Simulation summary

Task: estimate the r2SCAN meta-GGA result for interstitial hydrogen in an amorphous HfO2 stack between Ti3AlC(001) electrodes (in the electrode, 4.0 Å from interface 1, 7.2×10¹³ cm⁻²) (remark: one site in one model; not checked against measurements).
Answer: E_f at the electrode's EF (H2 molecule reference) -0.04 eV

Task: estimate the rev-vdW-DF2//r²SCAN+rVV10 result for the reaction MoO2Cl2 → MoO2Cl* + Cl* on amorphous MoO3 with 4.1 OH per nm² (a model of molybdenum's native oxide) (1.46 nm² cell) (remark: r2SCAN+rVV10 missed its lab check on barriers; a lower path may exist; from a constrained structure, not a true saddle; one patch of a glass that a learned potential made).
Answer: Ea from the adsorbed state 0.36 eV and apparent activation energy relative to the separated reactants -0.39 eV

Task: estimate the PBEsol + defect scattering theory result for the Cl_i defect in LuAl2 [#227] (remark: not checked against measurements).
Answer: dilute-limit defect resistivity per at.% 33.4 μΩ cm per at.%

Q: What does LC-ωPBE-D3(BJ)/SMD//B3LYP-D4 with no outer waters and a literature proton hydration energy give for the aqueous half-reaction [TiO(H2O)5]²⁺ + e⁻ ⇌ [Ti(OH)2(H2O)4]⁺ (remark: the same calculation in ωB97M-V/SMD missed its lab check; the method's mean absolute error on like measurements is 0.44 V)?
A: The standard reduction potential E° versus the standard hydrogen electrode is 0.10 V.

Task: estimate the r²SCAN+rVV10 result for the band of the N-H stretch of hydrogen-bonded NH3 bonded to Ga (the 3rd highest in wavenumber of 3 such; 3 modes per cell) on GaN(0001) covered by 3/4 ML NH2 + 1/4 ML NH3 at Ga atop sites (1.0 nm² supercell) (remark: not checked against measurements; the slab has an unscreened polarization field).
Answer: out-of-plane IR intensity per cell 1.6 km/mol

Task: estimate the ωB97M-V with measured sublimation enthalpies and rev-vdW-DF2's formation energy of the solid result for the reaction of gaseous WF6 with 7/4 Si2H6(g) to give solid WSi2, 3/2 SiF4(g) and 21/4 H2(g) (remark: this method missed its lab check).
Answer: reaction enthalpy at 298 K -7.87 eV

Q: What does harmonic transition-state theory on optB88-vdW//rev-vdW-DF2 give for CH3OH* → CH2OH* + H* on Rh(111) precovered with 6.0 CO/nm² (1.01 nm² surface supercell) (remark: the same calculation in rev-vdW-DF2 missed its lab check on clean surfaces' barriers)?
A: The log10 kf(200 °C) in s⁻¹ is 5.3, the log10 kf(300 °C) in s⁻¹ is 6.6, the log10 kf(400 °C) in s⁻¹ is 7.5 and the log₁₀(k_−1/s⁻¹), reverse step, per site with θ = 1 for each reacting adsorbate, T = 300 °C is 7.2.

Q: What does r2SCAN meta-GGA give for a Ga atom (bonded to 5 O; to 4 O without the defect; 3.04 Å from the defect) at interstitial H (charge -1; as a hydroxyl; nearest metals Ga at 2.5 Å, Ga at 2.5 Å, Zn at 2.9 Å, Ga at 3.0 Å and Ga at 3.2 Å) in amorphous Ga-Zn oxide (Ga:Zn = 2:1) (remark: not checked against measurements; a learned potential made the glass; metals trap two of the electrons, and in HSE06 such forms are almost never as stable as charge +1; includes a lasting rearrangement of the glass; without the cell's charged background, about 0.2 eV higher per unit of positive charge; with the core hole its sign may differ)?
A: The initial-state chemical shift of the Ga 1s binding energy from its mean in the defect-free film is 0.36 eV and the Ga 1s binding energy shift in the initial-state approximation, relative to the same atom without the defect is 0.09 eV.

Task: estimate the r²SCAN+rVV10 result for a loss peak (mostly the Si-H stretch of SiH bonded to three Si) in the infrared difference spectrum (after less before, reacting groups only, field normal to the surface, 20 cm-1 line width) of the step Si-H* + MoO2Cl2 → Si-MoO2Cl* + HCl on Si(111) slab with a single H atom adsorbed on every top-layer atom (1.2 nm² supercell) (remark: not checked against measurements; this method's intensities are noisy on Si and Ge, and weak ones by twofold or more; the product may have lower forms).
Answer: IIR lost per cell (one line of equal height) 63 km/mol

Q: What does harmonic transition-state theory on rev-vdW-DF2 give for the reaction Mo(N(CH3)2)* → Mo(CH3NCH2)* + H* on Mo(110) (remark: this method missed its lab check on barriers)?
A: The log10 kf(200 °C) in s⁻¹ is 6.9, the log10 kf(300 °C) in s⁻¹ is 7.9, the log10 kf(400 °C) in s⁻¹ is 8.7 and the log₁₀(k_−1/s⁻¹), reverse step, per site with θ = 1 for each reacting adsorbate, T = 300 °C is 0.4.

Task: estimate the r²SCAN + T-matrix and Boltzmann transport result for the H_P defect in cubic GaP (defect charge +2, H in a relaxed off-site position, scattering by free carriers excluded, 1e20 defects per cm³) (remark: this method missed its lab check on dopants that give free carriers; rough, as an atom is too loosely held to be harmonic).
Answer: LTC at 300 K with the defect modelled solely by its mass difference ΔM 91.2 W m⁻¹ K⁻¹

Q: What does ωB97M-V/SMD//B3LYP-D4 give for aqueous-phase Si-N cleavage by HF + HCl in SiF3-N(SiH3)2 (SiN cluster model) (explicit solvation by 3 extra waters, 1 molar etchant in preassociated form, associative channel) (remark: this method missed its lab check)?
A: The ΔE(IM3, adduct) relative to separated reactants is -105.8 kJ mol⁻¹, the electronic energy of TS4 (Si–N bond cleavage) relative to the separated reactants is -75.1 kJ mol⁻¹ and the ΔE_elec of the product complex vs. separated reactants is -133.0 kJ mol⁻¹.

Q: What does RPBE-D3//r²SCAN+rVV10 give for HfF4 adsorbed on hydroxylated α-Al2O3(0001), with 15.3 bridging OH per nm² (coverage 0.73 per nm², intact) (remark: not checked against measurements)?
A: The adsorbate binding energy Eb (more negative = stronger binding) is -1.75 eV.

Task: estimate the PBEsol ΔSCF on r²SCAN+rVV10 geometries result for an F atom (in CF2; bonded to C; one of 2 alike) of reacted CF2 (inserted into a surface Si-O bond) on amorphous SiO2 with 4.1 OH groups/nm² (coverage = 0.69/nm2) (remark: its lab check passed, but had no case like this; one small patch, and a learned potential made the glass; the surface is metastable, as it has a lower form; other products may be lower).
Answer: F 1s binding energy (referenced to the vacuum level of the adsorbate-free surface, calibrated to one measured line) 692.30 eV

Q: What does HSE06-D3(BJ)//r²SCAN+rVV10 give for the reaction HfBr* + 3 F* → Hf vacancy + HfF3Br(g) at a top Hf atom (originally bonded to 6 F) on HfF4(100) surface (surface unit cell of 1.52 nm²) (remark: not checked against measurements)?
A: The energy to desorb the etch product is 3.21 eV.

Q: What does scalar-relativistic LDA give for a free pair of neutral argon and bromine atoms (lowest state found, referenced to the free atoms) (remark: not checked against measurements)?
A: The interaction energy ΔE_int at 0.2 Å is 11532.6 eV, the interaction energy ΔE_int at 0.25 Å is 7051.4 eV, the interaction energy ΔE_int at 0.3 Å is 4582.9 eV, the interaction energy ΔE_int at 0.35 Å is 3151.7 eV, the interaction energy ΔE_int at 0.4 Å is 2270.9 eV and the interaction energy ΔE_int at 0.45 Å is 1661.9 eV.

Q: What does HSE06 on r²SCAN geometries give for a Zn atom (bonded to 3 O; to 4 O without the defect; 3.97 Å from the defect) at interstitial H (charge -1; as a hydroxyl; nearest metals Zn at 2.5 Å, Ga at 2.8 Å, In at 2.9 Å, Zn at 3.0 Å and Ga at 3.1 Å) in InGaZnO4 quenched into the amorphous state at 270 K ps⁻¹ (remark: such values missed their lab check; a learned potential made the glass; metals trap two of the electrons, and in HSE06 such forms are almost never as stable as charge +1; includes a lasting rearrangement of the glass)?
A: The C_Q(⁶⁷Zn) is 42.2 MHz.

Task: estimate the PBE0-D3(BJ)//ωB97X-D3(BJ) result for dissociative ionization of gaseous Sn(O2CH)2 to Sn(O2CH)⁺ + O2CH + 2e⁻ by electron impact (remark: not checked against measurements).
Answer: minimum energy thermochemically required for the reaction at 0 K 11.00 eV

Q: What does HSE06 hybrid DFT give for interstitial O in amorphous In-Ga-Zn oxide (In:Ga:Zn = 2:3:1) (at a site where it rests at charge 0 as a peroxide ion, with O bonded to Ga at 1.95 Å, In at 2.11 Å, and O bonded to Ga at 2.09 Å, In at 2.17 Å, In at 2.27 Å) (remark: a learned potential made the glass; not checked against measurements, and a related check on crystals missed; a single hole may be bound too weakly; one site in one model; a lower form of another sort isn't counted)?
A: The effective U parameter (correlation energy) is -1.22 eV.

Task: estimate the ωB97X-D3(BJ) result for gaseous SiF3(OEt)⁺ (doublet, cation of: ethoxytrifluorosilane).
Answer: Hirshfeld charge of the silicon atom 0.77 e, Hirshfeld charge per F atom -0.13 e, Hirshfeld partial charge of the ethoxo group 0.61 e, unpaired spin population on silicon from Hirshfeld analysis 0.02, Hirshfeld spin population on each F atom 0.01 and Hirshfeld spin population ρs(OEt) 0.96

Q: What does r2SCAN meta-GGA give for Al substituting for Co at the Σ5 (310)[001] symmetric tilt grain boundary in fluorite CoSi2 (one solute atom per 0.89 nm²) (remark: not checked against measurements; the host has moments that may be an artifact; the fracture surfaces are metastable)?
A: The Rice-Wang change in cleavage work per impurity atom (negative when embrittling), impurity left in place on cleavage is -0.55 eV, the ΔW_sep (solute at its as-cleaved surface site) is -0.10 J m⁻² and the surface segregation energy from a substitutional site in bulk CoSi2, solute left at its as-cleaved site (negative if bound) is -2.79 eV.

Task: estimate the RPBE on rescaled rev-vdW-DF2 geometries result for substitutional Mo at a site 4.6 Å below the Nb(110) surface (remark: the same calculation in rev-vdW-DF2 missed its lab check on pure metals).
Answer: substitution energy E_sub (Mo on the Nb site, elemental solid reference states) -0.25 eV

Task: estimate the transition-state theory on optB88-vdW//r²SCAN+rVV10 result for the reaction CH3O3S* + H2O → MeSO3H + OH* at a full inhibitor layer of methanesulfonic acid (bound by MeSO3H → CH3SO3* + ½ H2; 5.4 per nm²) on clean (111) facet of Cu (surface cell area 1.48 nm², p = 10 Pa) (remark: r2SCAN+rVV10 missed its lab check on layers' densities and losses; other bonds change too).
Answer: log10 of the reverse rate constant in s⁻¹ at 250 °C 8.7, kB T² d ln k_des/dT for the gaseous product at 250 °C 1.06 eV, log10 of the desorption rate constant of the gaseous product in s⁻¹ at 250 °C 7.6 and log10 of the fraction of impinging molecules that react at 250 °C -7.3

Task: estimate the rev-vdW-DF2 result for the reaction SiBr3I* → SiBr2I* + Br* on Si-terminated ZrSi2(021) (axes c < a < b) (remark: not checked against measurements).
Answer: energy of reaction with all species adsorbed separately -1.73 eV